r2SCAN gives CoAl (Pm-3m) (sheared along [001] on the (110) plane with hydrostatic pressure held at 4 GPa, remaining stresses relaxed, stress and strain referenced to the hydrostatically compressed crystal) (remark: run without spin, though a magnetic state lies lower at the highest stress) a length of the most stretched Co–Al bond at 0% shear strain of 2.426 Å, a length of the most stretched Co–Al bond at 1.4% shear strain of 2.443 Å, a length of the most stretched Co–Al bond at 3.5% shear strain of 2.469 Å, a length of the most stretched Co–Al bond at 7% shear strain of 2.518 Å, a length of the most stretched Co–Al bond at 10.5% shear strain of 2.571 Å and a length of the most stretched Co–Al bond at 14% shear strain of 2.627 Å.